First-principles data

Task: estimate the r2SCAN+rVV10 result for the reaction HfCp(NMe2)3 → C11H22HfN3* + H* (by C-H scission; HfCp(NMe2)3 = (cyclopentadienyl)tris(dimethylamido)hafnium) at a full inhibitor layer of CF3COOH (bound by CF3COOH → C2O2F3* + ½ H2; 6.1 per nm²) on bare Cu(111) slab (surface cell area 1.48 nm²) (remark: not checked against measurements; a higher saddle may lie on the way; a surface atom is drawn up, over an unknown barrier; an unconfirmed saddle; the adsorbed precursor is ionized, so this holds only at about one per cell; the inhibitors move aside, over an unknown barrier).
Answer: reaction barrier from the adsorbed state 2.96 eV

Q: What does rev-vdW-DF2//r2SCAN+rVV10 give for the reaction H(g) + F* → HF(g) (abstraction by a radical) at a surface C atom on otherwise hydrogen-terminated 4H-SiC(000-1) surface (one C neighbour carrying H, 0.98 nm² slab cell) (remark: r2SCAN+rVV10 missed its lab check on barriers)?
A: The reaction barrier with respect to the adsorbed initial state is 0.36 eV, the relative energy of the TS (separated reactants = 0) is 0.27 eV, the E(TS) − E(adsorbed products) is 2.34 eV and the effective barrier with desorption included (largest climb from any state to a later one along the reaction path) is 0.48 eV.

Task: estimate the ωB97M-V//r2SCAN+rVV10 result for the reaction Si-H* + BuPO3H2 → Si-O2P(OH)Bu* + H2 (BuPO3H2 = butylphosphonic acid) on H/Si(100)-(2×1) at one H per dimer atom (surface cell area 1.18 nm²) (remark: r2SCAN+rVV10 missed its lab check on barriers).
Answer: reaction barrier from the adsorbed state 1.15 eV and ETS − E(separated reactants) 0.35 eV

Q: What does r2SCAN+rVV10 give for the etch step (*O)2SiF2 + H2O(g) + H2O(g) → (*O)SiF2(OH) + *OH + H2O(g) (H2O breaking the Si-O back bond, with a second H2O as the proton's relay; once the site has reacted with 1 HF) on noncrystalline SiO2 surface with 4.1 OH per 100 Å² (fourfold-coordinated Si, initially 1.57/1.58 Å from its F neighbors and 1.60/1.61 Å from its O neighbors, 1.61 Å bond dissociates, 1.45 nm² simulation cell) (remark: this method missed its lab check on barriers; one patch of a glass that a learned potential made; one site of one small amorphous model; the surface is metastable, as it has a lower form)?
A: The activation energy Ea with respect to the adsorbed reactant state is 0.83 eV, the relative TS energy (separated reactants = 0) is -0.61 eV and the effective barrier (largest energy rise from an earlier to a later state along the pathway, including desorption) is 0.92 eV.